Simulation summary

Compound	Symmetry	Functional	Remark	Result
orthorhombic Cr2Fe3Al3	Immm, No. 71	r2SCAN meta-GGA	-	average Bader volume per Cr atom 12.5 Å^3; average Bader volume per Fe atom 17.5 Å^3; average Bader volume per Al atom 7.0 Å^3
Zr2Mo4In3C3	C2/c	r2SCAN meta-GGA	-	average Bader volume per Zr atom 13.7 Å^3; average Bader volume per Mo atom 15.2 Å^3; average Bader volume per In atom 22.5 Å^3; average Bader volume per C atom 10.8 Å^3
NdOBr	P4/nmm	r2SCAN shifted to the HSE06 gap	-	no(589 nm) 2.07; refractive index for 589 nm light polarised parallel to the c-axis 1.98
orthorhombic InOF	Pbcm, No. 57	r2SCAN meta-GGA	-	electron effective mass 0.27 m_e
orthorhombic Rh2PtZn8	Immm, No. 71	r2SCAN meta-GGA	-	abs. cross section per particle volume (small sphere in water, 400–700 nm) 22 μm²/μm³; abs. cross section per particle volume (small sphere in water, 700–1350 nm) 5.4 μm²/μm³
Au(O2)F	C2221	r2SCAN+rVV10 shifted to the HSE06 gap	-	theoretical absorption onset energy minus bandgap 0.39 eV; optical absorption edge at 10 μm⁻¹ (direct transitions only) 2.38 eV; α_dir(589 nm) 0.00 per μm; limiting efficiency of a 0.5-micrometre-thick solar cell based on the direct absorption spectrum 13.6 %
tetragonal Rh3Ge	I4/mcm, No. 140	r2SCAN meta-GGA	-	average imaginary part of the interband relative permittivity (800–2500 nm) 60
orthorhombic CsCdScF6	Imma, No. 74	r2SCAN meta-GGA	-	number of 5p electrons per cesium atom in filled states 6.0; barycentre of the filled part of the Cs 5p band referenced to the valence band edge Ev -5.50 eV; number of 4d electrons per cadmium atom in filled states 9.9; barycentre of the filled part of the Cd 4d band referenced to the valence band edge Ev -4.79 eV; number of 3d electrons per scandium atom in filled states 1.0; barycentre of the filled part of the Sc 3d band referenced to the valence band edge Ev -3.02 eV
orthorhombic Zr2CuGeSi3	Cmcm, No. 63	r2SCAN meta-GGA	metallic, and in good metals electrons carry most of the heat	bulk-to-shear modulus ratio 1.39; compressional wave velocity 6.63 km/s; transverse wave speed cT 4.02 km/s; average acoustic velocity 4.44 km/s; Debye temperature (ΘD) 521 K; glass limit of κ_lat 1.3 W/m-K
triclinic C22H24CuN6O10	P-1, No. 2	r2SCAN+rVV10	-	mean combined spin moment of each Cu atom and the polarization it induces 1 Bohr magnetons
monoclinic Pb3Se2Cl2	C2/m, No. 12	r2SCAN + spin-orbit coupling	-	spin splitting ΔEVB 0.00 meV; valence-band linear Rashba/Dresselhaus spin-splitting coefficient 0.00 eV Å; spin splitting of the conduction band 0.00 meV; spin-splitting coefficient αCB 0.00 eV Å
triclinic TaNi7Pt4	P-1, No. 2	r2SCAN meta-GGA	-	avg. Bader charge (Ta) 1.57 e; avg. Bader charge (Ni) 0.14 e; avg. Bader charge (Pt) -0.63 e
C12H19NOZn	P-1	r2SCAN+rVV10	-	number of 2p electrons per carbon atom in filled states 2.9; barycentre of the filled part of the C 2p band referenced to the valence band edge Ev -5.29 eV; number of 2p electrons per oxygen atom in filled states 5.0; barycentre of the filled part of the O 2p band referenced to the valence band edge Ev -3.15 eV
triclinic AgPu(PO4)2	P-1, No. 2	r2SCAN meta-GGA	-	distance to the convex hull 45 meV atom⁻¹; cohesive energy 5.27 eV per atom; ρ 5.10 g/cm³
CuPd3Se6	R3	r2SCAN meta-GGA	-	reflectivity at 450 nm 62 %; reflectivity at 550 nm 61 %; reflectivity at 633 nm 59 %; reflectivity at 650 nm 59 %
Pd5Pt5In2	C2/m	r2SCAN meta-GGA	-	avg. Bader charge (Pd) -0.09 e; avg. Bader charge (Pt) -0.31 e; avg. Bader charge (In) 1.00 e